{"formula": "Sr₂N₂Cl", "sg": "C2/c", "case": "under biaxial strain of -1% in the (001) plane", "xc": "r2SCAN+rVV10", "DOS within ~0.2 eV of EF [states/eV per atom]": 0.417, "E_strain [meV per atom]": 1.240, "average in-plane stress (σxx + σyy)/2 (tensile > 0) [GPa]": -1.009}
{"formula": "CsO₂Cl", "sg": "C2/c", "xc": "PBEsol", "static k value": 5.1}
{"formula": "Nb2VC3", "sg": "P4/mmm", "xc": "PET-OMat-S (machine-learned potential)", "bulk modulus [GPa]": 287}
{"formula": "CuScAl₄O₈", "sg": "R3m", "xc": "PBEsol", "remark": "doubtful", "average high-frequency dielectric constant": 4.176, "long-wavelength refractive index n∞ averaged over polarisation directions": 2.043}